DFT results

PBE0-D3(BJ)/SMD//B3LYP-D4 with no outer waters run on ReO3(OH)(H2O) + H3PO4 = ReO3(H2PO4)(H2O)2 (aqueous), ligand, in any protonation state: phosphate (remark: not checked against measurements, and ωB97M-V/SMD's mean absolute error on binding constants is 9.3 log units) finished: log_10 K (25 °C) = -1.0
r²SCAN-D4/SMD//B3LYP-D4 with no outer waters run on ligand-exchange equilibrium [Hf(OH)2(H2O)6]²⁺ + C4H6O5 ⇌ [Hf(C4H4O5)(H2O)5]²⁺ + 3 H2O in water, ligand, in any protonation state: L-malate (remark: not checked against measurements, and ωB97M-V/SMD's mean absolute error on binding constants is 9.3 log units) finished: log_10 K (25 °C) = 7.3
PBE0-D3(BJ)/SMD//B3LYP-D4 with no outer waters run on complexation of aqueous [MoO2(C2O4)(H2O)2] by C2H2O4 to form [MoO2(C2HO4)2(H2O)] with loss of H2O, ligand, in any protonation state: oxalate (remark: not checked against measurements, and ωB97M-V/SMD's mean absolute error on binding constants is 9.3 log units) finished: log_10 K (25 °C) = -1.4
r²SCAN-D4/SMD//B3LYP-D4 with no outer waters run on ligand-exchange equilibrium [AsO2(H3SiO4)(OH)]⁻ + H4SiO4 ⇌ [AsO2(H3SiO4)2]⁻ + H2O in water, ligand, in any protonation state: silicate (remark: not checked against measurements, and ωB97M-V/SMD's mean absolute error on binding constants is 9.3 log units) finished: log_10 K (25 °C) = -0.7
r²SCAN-D4/SMD//B3LYP-D4 with 12 explicit outer waters run on the aqueous equilibrium [Sb(OH)3] + Br⁻ + H⁺ ⇌ [SbBr(OH)2(H2O)] (remark: not checked against measurements, and ωB97M-V/SMD's mean absolute error on binding constants is 2.5 log units) finished: log_10 K (25 °C) = -1.0